DFT results

| Crystal | Space group | System | Functional | Remark | Result |
|---|---|---|---|---|---|
| ordered Mg$_{0.5}$Zn$_{0.5}$Te | #166 | - | PET-OMAD-S (machine-learned potential) | - | volume 24 Å³/atom |
| ordered SrZr$_{0.5}$Ti$_{0.5}$O$_{3}$ | #38 | - | rigid-ion Morse (force field) | doubtful | volume 13 Å³/atom |
| NaAlSSe | #160 | - | LDA | - | electron effective mass 0.19 m_e |
| ScSbSeTe$_{2}$ | #160 | - | LDA | - | bulk modulus 46 GPa |
| calomel (HgCl) | - | (100) plane strained biaxially by +1% | LDA | - | electron effective mass 0.57 m_e |
| GaAlSb2 | Cm | +2.4% biaxial strain in the (001) plane | LDA | - | longest distance from Sb to its first shell of neighbours 2.692 Å; strain normal to the (001) plane -1.923 % |
| ordered Zn$_{3}$As$_{1.5}$P$_{0.5}$ | #166 | - | PET-MAD-S 1.6 (machine-learned potential) | - | volume 20 Å³/atom |
| Ba$_{2}$FeNbO$_{6}$ | #123 | (110) plane strained biaxially by -1% | PBEsol | not the ground state | density of states within about 0.2 eV of the Fermi level 0.264 states/eV per atom; spin polarisation near the Fermi level -40.10 %; largest spin moment on one atom 3.247 μB; energy relative to the unstrained cell 2.367 meV/atom; mean in-plane stress, positive in tension -2.706 GPa |
| AsPSeTe$_{2}$ | #160 | - | PET-OMAD-S+D3(BJ) (machine-learned potential) | without LO-TO splitting | highest zone-center phonon 301 cm-1 |
| AuNiPdSn | #156 | - | PBEsol | - | formation energy -0.1 eV/atom |
| MgLuIn3Ga3 | P-4m2 | - | PBEsol | - | volume 21 Å³/atom |
| SnSi$_{2}$ | #8 | - | GFN1-xTB (tight binding) | - | volume 25 Å³/atom |
| PbTaNb2O6 | Amm2 | - | LDA | doubtful | mean distance from the Pb site to its 10 nearest neighbours 2.740 Å |
| PtNiGe$_{2}$ | #11 | (001) plane strained biaxially by -0.75% | PBEsol | - | lattice constant a 5.413 Å; lattice constant b 3.569 Å; lattice constant c 6.047 Å; density 11.35 g/cm³; mean distance to the nearest neighbour 2.386 Å; shortest distance from Pt to its first shell of neighbours 2.488 Å |
| CuPt-ordered In$_{0.5}$Ga$_{0.5}$As | #160 | - | r2SCAN+rVV10 | - | longitudinal speed of sound in a polycrystal 4.532 km/s; transverse speed of sound in a polycrystal 2.544 km/s; elastic Debye temperature 287.1 K |
| CSi$_{2}$ | #164 | +1.5% uniaxial deformation along [11-20], cell otherwise fixed | PBE | - | calculated band gap 0.0 eV |